First-principles data

PbSi4C5 (R3m, No. 160), neutral missing silicon atom (VSi) (site 2 of 4), 30-atom host supercell, chemical potentials taken from the elemental phases / PBE / defect formation energy: 6.51 eV
Bi2Sb2STe5 (Cm, No. 8), neutral missing tellurium atom (VTe) (site 1 of 5), 30-atom host supercell, chemical potentials taken from the elemental phases / PET-MAD-S 1.6+D3(BJ) (machine-learned potential) / defect formation energy: 1.62 eV